the reactant complex of the gas-phase reaction CH3CH2OH + Si(OCH3)(OSiH3)3 → Si(OH)(OSiH3)3 + CH3CH2OCH3, singlet; second reactant: a molecular model of a methoxy group; surface modeled: silica by ωB97X-D3(BJ) -> entropy minus the summed entropies of the isolated reactants, all at 1 bar and 298 K -187.3 J/(mol K), net Hirshfeld charge on the first reactant moiety 0.11 e
gas-phase reaction Si(CH3)3(NHSi(CH3)3) + HOSiH2OSiH2OH → Si(CH3)3(OSiH2OSiH2OH) + Si(CH3)3(NH2), second reactant: a molecular model of a pair of neighbouring silanols; surface modeled: silica by ωB97X-D3(BJ) -> S(products) − S(reactants) at 298 K and 1 bar 0.6 J/(mol K), vibrational zero-point term in ΔrH 1.3 kJ mol⁻¹
diffusion of the Al self-interstitial along the Σ5 (210)[001] symmetric tilt grain boundary in L12 Al3Sc by r²SCAN (remark: not checked against measurements) -> activation energy for migration along [001] 0.21 eV, activation energy for migration along [1-20] 1.69 eV, lowest-direction migration energy relative to bulk 0.14 eV, migration barrier in the easiest direction minus the bulk's, plus the segregation energy -2.44 eV
otherwise hydrogen-terminated Si(110) surface, band of the rock of SiH3 bonded to Si (2 modes per cell) at the reacting site before the step SiH3* → SiH* + H2(g) (at two bonded surface atoms (Si-SiH3 and Si-H)), 1.3 nm² supercell by GGA-PBEsol -> harmonic vibrational frequency (intensity-weighted average) 490 cm^-1